DFT results

1. α-gallium oxide: HSE06@PBE computed largest eigenvalue gap in the neighborhood of the Fermi level 4.458 eV, computed energy separation between the highest filled and lowest empty states 4.458 eV [lab value: band gap = 5.1 eV (α, corundum)]
2. HfSnSe₂Te₂ (Pm, monoclinic), ultrathin sheet, 2-layer: r²SCAN+D3(BJ) (remark: doubtful) work function 5.52 eV
3. ZrTi₂N₃ (P3̄m1, trigonal), V_Zr⁰ center, relative to the pure elements, supercell of 24 atoms: GGA-PBE energy of formation 2.65 eV
4. ordered Ba₃Si₀.₅Ge₀.₅I₂ (Fdd2, orthorhombic), (0 1 0) facet, 7.1 Å slab: PW91 E_vac − E_CBM 1.20 eV
5. ScGaAlN₃ (Imm2, orthorhombic), (0 1 0) facet, 8.8 Å slab: HSE computed direct band gap 3.189 eV
6. Bi₂S₃ (bismuth sulfide) (R3̄m, rhombohedral), ultrathin sheet, 1-layer-thick film: LDA cleavage energy 0.28 J/m2
7. MgSc₂Se₄ (magnesium scandium selenide) (I4₁/amd, tetragonal), Cl_Se center, 1 out of 16: PBE0 (remark: doubtful) total spin magnetic moment of the cell 0.499 μB, maximum local spin moment 0.053 μB
8. ordered Ga₀.₆Al₀.₄P (Cm, monoclinic), P_Ga⁰ center (site 2 of 3), simulation box of 30 atoms: LDA total spin magnetic moment of the cell 0.000 μB, maximum local spin moment 0.000 μB
9. Ga₂AlP₃ (I4̄m2, tetragonal), Oᵢ⁰ center, relative to the pure elements, supercell of 30 atoms: SevenNet-0 (machine-learned potential) energy of formation -1.41 eV
10. ordered Hf₀.₅Zr₀.₅Se₂ (C2/m, monoclinic), ultrathin sheet, 2-layer: HSEsol computed bandgap 0.90 eV
11. Ag (silver), thin (0001)-oriented layer, slab thickness of about 7 Å: GGA-PBEsol work function 4.57 eV
12. NbMoSe₄ (P3̄m1, trigonal), V_Se⁰ center (site 1 of 4), relative to the pure elements, supercell of 36 atoms: optB88-vdW (remark: doubtful: it includes the strain energy of another functional's geometry) energy of formation 2.38 eV
13. Ru, (10-10) film, about 9 Å thick, with Co for the outermost Ru: LDA magnetic moment per atom 0.39 μ_B/atom
14. HfVB₄ (Immm, orthorhombic): WC (remark: doubtful: it includes the strain energy of another functional's geometry) mixing enthalpy with respect to P6/mmm HfB₂ and P6/mmm VB₂ 81.22 meV atom⁻¹
15. CuPt-ordered GaP₀.₅As₀.₅ (R3m, rhombohedral), (112̄0) facet, 4.0 Å slab: RPBE E_vac − E_CBM 3.25 eV
16. NiAs-type chromium antimonide, (101̄0) facet, 3.5 Å slab: GGA-PBE γ_surf 0.90 J/m2